formula, space group, system, method, remark, formation energy [eV]
IrTi₃, Immm, "V_Ir⁰, 36-atom supercell, Ti-rich conditions", DFT-HSE06, doubtful: it includes the strain energy of another functional's geometry, 1.52